Simulation summary

r²SCANh run on barium ruthenium oxide (BaRuO4) (I41/amd) finished: computed E_g (direct) = 2.251 eV, maximum spin magnetic moment on a single atom = 1.110 μ_B, median of the energy distribution of optical transitions = 7.534 eV
DFT-PBEsol run on Pb7STe6 (R-3m), at 4 GPa finished: computed E_g (direct) = 0.378 eV
evGW0@r²SCAN run on HfGeS4 (I41/a) finished: computed E_g (direct) = 1.676 eV
DSH run on monoclinic benzene (C6H6) (P21/c), at 3 GPa finished: computed E_g (direct) = 6.579 eV
hybrid DFT (HSE06) run on Na2Mg2AsP (P-4m2) finished: computed E_g (direct) = 2.000 eV, hole effective mass m_h* harmonically averaged over directions = 0.341 m₀
HSEsol run on Cd7ZnS6Se2 (P3m1) finished: computed E_g (direct) = 1.625 eV
DFT (LDA) run on Cd3STe2 (Imm2), -2% biaxial strain in the (001) plane finished: computed E_g (direct) = 0.401 eV
hybrid DFT (HSE06) run on magnesium mercury zinc telluride (Mg2HgZnTe4) (P3m1) finished: computed E_g (direct) = 1.382 eV, median of the energy distribution of optical transitions = 5.382 eV